First-principles data

According to r2SCAN molecular dynamics, one impact of a neutral 42 eV Ar atom on graphite cut parallel to the (0001) plane (incident along the normal, aimed at a point 0.1 Å from the middle of the widest gap between the top atoms, on a line that passes 1.32 Å from C at the top and 1.36 Å from C at the top, slab at 0 K) (remark: the total energy wasn't well conserved; one trajectory, not a mean) has a maximum recoil energy of any C target atom of 3.32 eV.